Calculated properties

zinc-blende GaP, gallium-site technetium, charge -1, spin 1/2, about C3v symmetry, nucleus: P with 1 Tc at 2.29 Å and 3 Ga at 2.34 to 2.37 Å, 2.29 Å from the atom with the most spin, mean of 3 alike | r2SCAN on HSE06 geometries (remark: the isotropic part lacks core polarization) | isotropic ³¹P hyperfine coupling a: -36.6 MHz | axial ³¹P hyperfine coupling b (A∥ = a + 2b): 0.66 MHz
zinc-blende InP (F-43m, #216), cadmium–carbon complex (Cd_In–C_P), charge -1, spin 1/2, about C3v symmetry, nucleus: P with 3 In at 2.53 to 2.55 Å and 1 Cd at 2.56 Å, 4.3 Å from the atom with the most spin, mean of 3 alike | DD-PBE0 on HSE06 geometries (remark: the isotropic part lacks core polarization) | isotropic ³¹P hyperfine coupling a: 7.91 MHz | axial ³¹P hyperfine coupling b (A∥ = a + 2b): 9.79 MHz